r2SCAN gives CaRuNi3O8 (space group R-3m) (on the lattice of BaRuNi3O8) a net spin moment of 0.45 μ_B/atom. r2SCAN gives L12 Fe3Ga (space group Pm-3m) (spins 120° order) a net spin moment of 0.00 μ_B/atom.